DFT results

PtAgCuAl9 in P4mm by HSE => density of states within about 0.4 eV of the Fermi level 0.258 states/eV per atom
SnPbS<sub>2</sub> in P-1, no. 2, Sn-site Au (Au<sub>Sn</sub>), site fraction 1/8 by AM05 (remark: doubtful: it includes the strain energy of another functional's geometry) => substitution energy 1.3 eV
ReMn<sub>3</sub>Sr<sub>4</sub>Si<sub>4</sub> in I-42m, no. 121 by GGA-PBEsol => bulk modulus 29 GPa
ordered In<sub>0.75</sub>Al<sub>0.25</sub>Sb in I-42m, no. 121, In-site Ga (Ga<sub>In</sub>) (site 2 of 2), site fraction 1/12 by r²SCAN => lattice constant a 6.439 Å, lattice constant c 12.82 Å, mean distance from the doped site to its 4 nearest neighbours 2.688 Å, change in volume per atom -1.216 %
ordered Sc<sub>0.2</sub>In<sub>0.8</sub>N, (100)-oriented film, ~7 Å thick ({310} of the parent cubic lattice), outermost In replaced by Al by HSE => electron affinity 4.3 eV
Zn<sub>2</sub>YBaGe<sub>2</sub>, (11-20)-oriented film, ca. 8 Å thick, in the ordered crystal's own setting, outermost Zn sites occupied by Li by GGA-PBEsol => density of states within about 0.2 eV of the Fermi level 0.342 states/eV per atom
Ga<sub>5</sub>Mn<sub>2</sub>(100) in P4/mbm, no. 127, 13.0 Å thick film by r²SCAN => net moment 0.8 μB/atom
NiAs-type NiPo(10-10), 14.4 Å thick film by LDA => density of states within about 0.2 eV of the Fermi level 0.693 states/eV per atom